r2SCAN gives a Mg-on-Zr substitution in baddeleyite (ZrO2) (charge -2, C1 symmetry) an average distance between the defect Mg atom and 2 neighboring O atoms of 2.058 angstrom and a total spin moment m_spin of 0 μ_B.